Simulation summary

Si0.5Ge0.5(100)-(2×1), with one H on each dimer atom, then modified (H replaced by F: 4.9 per nm²), recoil ejection of Ge from the surface, kick along the outward normal to the Ge atom, which has 2 Ge-Si and 1 Ge-Ge bonds to the surface and lies 2.62 Å below the highest atom, 1.22 nm² cell at 0 K, one trajectory after a recoil of 7.486 eV; r2SCAN molecular dynamics; restoring force F acting on the recoiling Ge atom at 11.8 fs: 2.40 eV/Å; restoring force F acting on the recoiling Ge atom at 23.8 fs: 3.33 eV/Å; restoring force F acting on the recoiling Ge atom at 38.8 fs: 3.25 eV/Å; restoring force F acting on the recoiling Ge atom at 56.8 fs: 2.05 eV/Å; restoring force F acting on the recoiling Ge atom at 79.3 fs: 1.10 eV/Å; restoring force F acting on the recoiling Ge atom at 104.8 fs: 0.69 eV/Å